HSEsol run on InMnF3 (Ama2), (100) surface, 4.1 Å film (remark: not the ground state) finished: ionization energy = 6.49 eV
r²SCAN+rVV10 run on rhombohedral Tl2SrO2 (R-3m), Hg-for-Tl substitution, substituted fraction x = 1/14 finished: substitutional energy = 1.47 eV
r²SCAN run on cubic TlLi3 (Fm-3m), Cd-for-Tl substitution, substituted fraction x = 1/8 finished: density of electronic states g(E) within roughly 0.4 eV on either side of the Fermi level = 0.360 states/eV per atom
PBEsol+D3(BJ) run on monoclinic Al8PAs5Sb2 (Pm), neutral As-on-Al antisite (site 2 of 8), 48-atom supercell finished: calculated widest gap in the density of states around E_F = 0.431 eV, calculated occupied-unoccupied gap = 0.431 eV
r²SCAN run on (0001)-oriented rhombohedral AgPt2Sc4 surface (R-3m), 7.4 Å slab finished: average distance from each atom to its closest neighbor = 2.811 Å, height difference between the highest and lowest nuclei in the film = 5.669 Å, shortest nearest-neighbor distance = 2.793 Å
r²SCAN+D3(BJ)-ATM run on trigonal Ga4In4P3As5 (P3m1), neutral In-on-As antisite (site 3 of 5), 48-atom supercell (remark: doubtful) finished: net spin magnetisation per cell = 0.155 μ_B, largest local spin magnetic moment μ_spin = 0.015 μ_B
PBEsol run on B1 scandium nitride, La-for-Sc substitution, substituted fraction x = 1/16 finished: substitutional energy = 3.59 eV
HSE06 run on orthorhombic AgSr2GeSi2 (Fmmm), neutral interstitial O, 24-atom supercell (remark: doubtful: the average over energy may be far from the value at the Fermi level itself, and can even change the other way) finished: density of electronic states g(E) within roughly 0.4 eV on either side of the Fermi level = 0.159 states/eV per atom
PET-OMAD-S (machine-learned potential) run on alpha-diniobium carbide (Pnma) finished: volume = 13.8 A^3/atom
LDA run on (0 1 0)-oriented orthorhombic KCNS surface (Pbcm), 6.6 Å slab finished: EA = 2.14 eV
r²SCAN run on cubic Ir3Cr (Pm-3m) finished: density of electronic states g(E) within roughly 0.4 eV on either side of the Fermi level = 0.688 states/eV per atom, spin polarization near the Fermi level = 36.16 %, largest local spin magnetic moment μ_spin = 2.389 μ_B
PBEsol run on orthorhombic Cu2AgPS4 (Pmn21), Te-for-Cu substitution, substituted fraction x = 1/8 (remark: doubtful: the moment doesn't fit the electron count, so bands are partly filled on this k-mesh) finished: net spin magnetisation per cell = 0.730 μ_B, largest local spin magnetic moment μ_spin = 0.139 μ_B